Simulation summary

hybrid DFT (HSE06) gives GaSiO3 in I4_1/a (carriers: electrons) a HSE06 electron effective mass along the lightest direction of 1.73 m_0, a largest principal electron effective mass (HSE06) of 3.65 m_0, an assured electron DOS mass m_de calculated with the HSE06 hybrid functional of 1.93 m_0, a HSE06 Fermi surface complexity factor for electrons of 0.9, an assured n-type complexity factor calculated with the HSE06 hybrid functional of 0.9 and a HSE06 minimum direct CB1–CB2 splitting near the CBM of 0.11 eV.
hybrid DFT (HSE06) predicts that MgGa2GeO6 in P21/c (carriers: electrons) has a HSE06 electron effective mass along the lightest direction of 0.32 m_0, a largest principal electron effective mass (HSE06) of 0.35 m_0, an assured electron DOS mass m_de calculated with the HSE06 hybrid functional of 0.32 m_0, a HSE06 Fermi surface complexity factor for electrons of 1, an assured n-type complexity factor calculated with the HSE06 hybrid functional of 1 and a HSE06 minimum direct CB1–CB2 splitting near the CBM of 2.25 eV.